transition-state theory on optB88-vdW//r2SCAN+rVV10 predicts that the reaction O-H* + Si(OH)(OtBu)3 → O-Si(OH)(OtBu)2* + tBuOH (Si(OH)(OtBu)3 = tris(tert-butoxy)(hydroxy)silane) on amorphous SiO2 with a methylated surface, used as a model of SiOCH, having 2.8 Si-CH3 and 1.4 OH per square nanometer (10 Pa gas pressure, 1.45 nm² cell) (remark: not checked against measurements; one patch of a glass that a learned potential made; the slab may have a lower form) has a log10 k_des (k_des in s⁻¹) for the gaseous product at 250 °C of 11.9.